Computed values

the gas-phase dissociation Si(allyl)H3 → SiH3 + allyl was studied in ωB97M-V//ωB97X-D3(BJ) (remark: not checked against measurements), where its dissociation energy at 0 K equals 3.10 eV.
Within PBE0-D3(BJ)//ωB97X-D3(BJ), the gas-phase dissociation GaMe2Ph → GaMe2 + Ph (remark: not checked against measurements) is found to have a dissociation energy at 0 K of 3.61 eV.
Within ωB97M-V//ωB97X-D3(BJ), the gas-phase dissociation GaMe2(OPh) → GaMe(OPh) + CH3 (remark: not checked against measurements) is found to have a dissociation energy at 0 K of 3.24 eV.
Within r2SCAN-D4//ωB97X-D3(BJ), AsOCl2 → AsCl2 + O (gas phase) (remark: not checked against measurements) is found to have a dissociation energy at 0 K of 3.50 eV.
Within B2GP-PLYP-D3(BJ)//ωB97X-D3(BJ), the gas-phase dissociation Au(PH3) → Au + PH3 (remark: not checked against measurements) is found to have a dissociation energy at 0 K of 0.91 eV.
Within PBE0-D3(BJ)//ωB97X-D3(BJ), the gas-phase dissociation YCl2(NHMe) → YCl(NHMe) + Cl (remark: not checked against measurements) is found to have a dissociation energy at 0 K of 5.32 eV.
Within ωB97M-V//ωB97X-D3(BJ), the gas-phase dissociation SeMe(SH) → Se(SH) + CH3 (remark: not checked against measurements) is found to have a dissociation energy at 0 K of 2.38 eV.
Within CCSD(T)//ωB97X-D3(BJ), the gas-phase dissociation InMeF → InF + CH3 (remark: not checked against measurements) is found to have a dissociation energy at 0 K of 0.44 eV.
Within PBE0-D3(BJ)//ωB97X-D3(BJ), the gas-phase dissociation Ta(OH)3 → Ta(OH)2 + OH (remark: not checked against measurements; a ground state's spin is unsure) is found to have a dissociation energy at 0 K of 5.17 eV.
Within B2GP-PLYP-D3(BJ)//ωB97X-D3(BJ), ScCl3(CO) → ScCl2(CO) + Cl (gas phase) (remark: not checked against measurements) is found to have a dissociation energy at 0 K of 4.93 eV.
Within ωB97M-V//ωB97X-D3(BJ), RuH(CO)2(g) dissociating to RuH(CO)(g) and CO(g) (remark: not checked against measurements) is found to have a dissociation energy at 0 K of 1.54 eV.
Within ωB97M-V//ωB97X-D3(BJ), the gas-phase dissociation GaH3 → GaH2 + H (remark: not checked against measurements) is found to have a dissociation energy at 0 K of 3.40 eV.